zirconium diantimonide (ZrSb2) in Fddd, orthorhombic / DFT (PBE) / longest distance from Sb to its first shell of neighbours 3.233 Å
Cd8SSe4Te3 in P3m1, trigonal / Stillinger-Weber (force field) / shear modulus (Hill average) 25.92 GPa / Young's modulus (Hill average) 66.05 GPa / elastic constant C11 82.86 GPa / elastic constant C12 31.89 GPa / elastic constant C13 29.38 GPa / elastic constant C33 91.74 GPa
CuAl2-type CuIn2 in I4/mcm, tetragonal / DFT (PBE) / formation energy 0.0 eV per atom
4H-SiC in P63mc / PBE+D3 (remark: doubtful: it includes the strain energy of another functional's geometry) / energy relative to the R3m structure -0.68 meV/atom
ordered Zr0.75Ti0.25N in P4/mmm, tetragonal / DFT-LDA / density of states within about 0.4 eV of the Fermi level 0.383 states/eV per atom
dicopper oxide (Cu2O) in Pn-3m, cubic, uniaxial ε_[111] = +3%, ε⊥ = 0 / DFT (PBE) / lowest optical phonon at the zone centre (negative if imaginary) 28.01 cm⁻¹
KO6ScTaY in P4mm, tetragonal / DFT-LDA (remark: doubtful) / mean electron effective mass 0.40 electron masses
CoPt2Si6 in Immm, orthorhombic / DFT (PBE) / volume 15 Å³ per atom
AsGa3In2P4 in Imm2, orthorhombic, +0.8% isotropic strain within the (010) plane / GFN1-xTB (tight binding) / volume 24 Å³ per atom
Cl2FeN2V in P-6m2, hexagonal, ε_[1-100] = +2%, uniaxial / rev-vdW-DF2 / mean transverse strain -0.555 %
Ge3Si11 in R3m, rhombohedral, uniaxial ε_[0001] = +1%, ε⊥ = 0 / DFT (PBEsol) / energy relative to the unstrained cell 1.085 meV/atom / uniaxial stress, positive in tension 1.741 GPa
Fe4LiNaO6 in P-3m1, trigonal / MACE-MPA-0 (machine-learned potential) / bulk modulus 130 GPa